Computed values

compound & case & method & Bader charge of the Pt atom in charge state +2 [e] & Bader charge of the Pt atom in charge state +1 [e] & Bader charge of the Pt atom in charge state 0 [e] & Bader charge of the Pt atom in charge state -1 [e] & Bader charge of the Pt atom in charge state -2 [e] \\
\hline
rocksalt magnesia & platinum substituting for magnesium & DFT (r2SCAN) & 1.47 & 1.12 & 0.73 & 0.19 & -0.45 \\